First-principles data

compound  symmetry  system  theory  remark  result
YPS  P2_1/m, #11  -  HSE06 hybrid DFT  -  computed electronic band gap 7.1 eV
Rb2Sn2O3  Pmmn, #59  -  r2SCAN meta-GGA  -  net magnetization 0.0 μB per atom
Ag4NiCo2MnO8  P2/m, #10  temperature: 300  Boltzmann equation in r2SCAN+U  -  r2SCAN+U BTE mode-averaged phonon linewidth normalized by frequency at 300 K 0.65 %; proportion of κ_lat due to intermode phonon tunnelling at 300 K (Boltzmann transport, r²SCAN+U) 1.24 %
GeNb9O9Br20F  Cm, #8  -  r2SCAN meta-GGA  -  theoretical density 4.53 g/cm3; energy above the lowest-energy combination of other phases 31 meV per atom; cohesive energy per atom 4.58 eV/atom
LaInBiAs  P21/m  (11-2) surface  r2SCAN+rVV10  -  work function Φ 3.8 eV
Mg2AlF7  C2/m, #12  -  r2SCAN meta-GGA  -  net magnetization 0.0 μB per atom
VWCl6  P-31m, #162  -  r2SCAN+U+rVV10  -  theoretical density 3.77 g/cm3; energy above the lowest-energy combination of other phases 49 meV per atom
PbVO3  P4mm, #99  -  r2SCAN+U  -  theoretical density 7.42 g/cm3; energy above the lowest-energy combination of other phases 15 meV per atom
MgHgZn2Se4  I-42m, #121  -  DD-r2SCANH with spin-orbit coupling  -  computed electronic band gap 2.2 eV
Cs2Au2CdP2  C2/m  -  r2SCANh  without LO-TO splitting  top zone-centre optical mode 353 cm⁻¹
Li2BeSnTe4  I-42m, #121  -  r2SCAN+rVV10  -  shear elastic modulus 15 GPa; Young's modulus 38 GPa
ordered Zr0.2Ti0.8C  C2/m, #12  -  r2SCAN meta-GGA  -  shear elastic modulus 181 GPa; Young's modulus 438 GPa